Simulation summary

With DFT (PBEsol), we obtain for the point defect Cr_Cu in copper aluminium ditelluride [I-42d, No. 122] (1 in 8) a ΔE_sub of 1.39 eV.
Calculations on the (001) surface of BaWO4 [P21/m] (21.8 Å film) with PET-OMAD-S (machine-learned potential) yield a γ_surf of 0.29 J m-2.
With evGW@r2SCAN, we obtain for Hf substituting for W in scheelite SrWO4 [I41/a] (25% Hf) (remark: doubtful: the cells may differ in a second way, such as a distortion that only some of them made, so their differences needn't come from the stated change) a calculated largest gap near E_F of 3.571 eV and a calculated energy of the lowest unoccupied state relative to the highest occupied state of 2.486 eV.
Calculations on an atomically thin sheet of BrINbSe2 [P-1, No. 2] (4 layers) with HSE06+D3(BJ) (remark: doubtful) yield a hole conductivity effective mass (directional harmonic mean) of 1.964 m0.
With r2SCAN+D3(BJ)-ATM, we obtain for the (010) CdCu2S3SeSi surface [Cm, No. 8] (11.6 Å film) a calculated band gap E_g of 1.59 eV.
With r2SCAN+rVV10, we obtain for a sheet of Sc2STe2 [Cm] (2 layers) (remark: doubtful) a valence band maximum below the vacuum level of 5.26 eV.
Calculations on the point defect Ge_Mo in cubic perovskite BaMoO3 (25% Ge) with optB88-vdW yield an electronic density of states near the Fermi level (within about 0.4 eV) of 0.360 states/eV per atom.
With DFT (r2SCAN), we obtain for the point defect P_Se (3-fold site) in a sheet of PtS2Se4Ta2 (25% P) an a-axis length of 3.277 Å, a lattice constant b of 18.76 Å, a vertical distance between the top and bottom atoms of 3.580 Å, an average nearest-neighbor distance at the 3-coordinate dopant site of 2.513 Å and an areal strain based on area per atom of -3.016 %.
With hybrid DFT (HSE06), we obtain for the (001) indium orthotantalate surface [C2/m, No. 12] (13.2 Å film) a mean nearest-neighbour (NN) spacing of 1.930 Å, a slab thickness d between the centres of the outermost atoms of 13.36 Å and a closest atom–atom distance of 1.706 Å.
Calculations on PtPd4Ag3Au [Imm2] with DFT (r2SCAN) yield an Au–neighbour distance averaged over the 12 closest atoms of 2.836 Å.
Calculations on the neutral point defect V_Se in Bi2Ni3Se2 [I213, No. 199] (28-atom cell, from the pure elements) with DFT (r2SCAN) yield a defect formation enthalpy ΔH_f of 2.11 eV.
Calculations on A15 AuTa3 with OFR2 yield an electronic density of states near the Fermi level (within about 0.4 eV) of 1.111 states/eV per atom.
Calculations on the (010) PdZn5 surface [Amm2, No. 38] (8.4 Å film) with hybrid DFT (HSE06) (remark: doubtful: it includes the strain energy of another functional's geometry) yield a γ_surf of 0.91 J m-2.
With DFT (PBEsol), we obtain for the (010) surface of Sc3Cu [Pnma] (4.3 Å film) a γ_surf of 1.59 J m-2.
Calculations on Ge2O8SiSn [P2/m, No. 10] with GW (G0W0@r2SCAN) yield a calculated band gap E_g of 4.34 eV.
Calculations on a neutral Ni-on-Sn antisite in Sc5Ni2Sn [Fmmm] (32-atom cell, from the pure elements) with DFT (r2SCAN) yield a defect formation enthalpy ΔH_f of 1.40 eV.
Calculations on the (001) Co4InS8 surface [F-43m, No. 216] (4.8 Å film) with PBEsol+DMFT yield a largest long-lived d-shell local moment in the paramagnetic state of 0.429 μ_B, a maximum short-time (τ = 0) d-shell moment of 1.496 μ_B and a quasiparticle mass renormalisation of 1.501.
With DFT (r2SCAN), we obtain for the (10-11) surface of Mg4YCu2 [R-3m] (12.2 Å film) (remark: doubtful) an electronic density of states near the Fermi level (within about 0.2 eV) of 0.387 states/eV per atom.
With hybrid DFT (HSE06), we obtain for the neutral point defect H_i in CdSe2Sn [P-1, No. 2] (24-atom cell, from the pure elements) (remark: doubtful: it includes the strain energy of another functional's geometry) a defect formation enthalpy ΔH_f of 1.52 eV.
With r2SCAN+rVV10, we obtain for the (110) Al4NiRh5 surface [P4/mmm, No. 123] (8.4 Å film) an electronic density of states near the Fermi level (within about 0.2 eV) of 0.503 states/eV per atom, a spin polarization near E_F of -14.00 % and a largest atomic spin magnetic moment of 1.131 μ_B.
Calculations on α-rubidium azide with DD-RSH-CAM yield a calculated largest gap near E_F of 7.760 eV and a calculated energy of the lowest unoccupied state relative to the highest occupied state of 7.760 eV.
Calculations on Zr5TiGa2C2 [Amm2] with hybrid DFT (HSE06) yield a volume per atom of 17.1 Å³/atom.
Calculations on an atomically thin sheet of S10Ti2Zr3 [C2/m, No. 12] (2 layers) with rVV10 yield a calculated band gap E_g of 0.54 eV.
With BEEF-vdW, we obtain for the point defect Co_Al (site 1 of 2) in D022 titanium trialuminide (1 in 27) an electronic density of states near the Fermi level (within about 0.4 eV) of 0.574 states/eV per atom, a spin polarization near E_F of -5.53 %, a total magnetic moment per cell of 2.465 μ_B and a largest atomic spin magnetic moment of 1.631 μ_B.
With DFT (r2SCAN), we obtain for BiLa4Sb3 [I4/mmm, No. 139] a volume per atom of 35.7 Å³/atom.
With PET-OMAD-S (machine-learned potential), we obtain for the neutral point defect V_Ba (site 1 of 2) in Ba3O9Ru2Zr [P63/mmc, No. 194] (30-atom cell, from the pure elements) a defect formation enthalpy ΔH_f of 5.66 eV.
With DFT (PBEsol), we obtain for the (110) anatase titanium(IV) oxide surface (4.0 Å film) a γ_surf of 1.59 J m-2. Experiment gives TiO2 (anatase, I41/amd) a mean surface energy of 0.74 J/m² (anhydrous surface).
With r2SCAN+rVV10, we obtain for the point defect Li_Ge in Br4GeSr [C2, No. 5] (1 in 6) an a-axis length of 12.37 Å, a lattice constant b of 4.464 Å, a c of 7.344 Å, an average nearest-neighbor distance at the 6-coordinate dopant site of 2.961 Å and a volume change per atom of -1.429 %.
Calculations on CuInO8W2 [P2, No. 3] with hybrid DFT (HSE06) yield a calculated largest gap near E_F of 1.961 eV and a calculated energy of the lowest unoccupied state relative to the highest occupied state of 1.961 eV.
Calculations on the point defect Te_S (site 2 of 4) in boron disulfide [P21/c, No. 14] (6.25% Te) with HSE06+D3(BJ) yield a calculated largest gap near E_F of 2.866 eV and a calculated energy of the lowest unoccupied state relative to the highest occupied state of 2.866 eV.
With LDA (VWN), we obtain for the (110) Al5Ta4 surface [I4/mmm, No. 139] (12.5 Å film) (remark: doubtful: it includes the strain energy of another functional's geometry) a γ_surf of 2.68 J m-2.
With r2SCAN+rVV10, we obtain for the point defect P_O in Ba3N2NiO [P4/mmm, No. 123] (1 in 4) a total magnetic moment per cell of 7 μ_B and a largest atomic spin magnetic moment of 0.989 μ_B.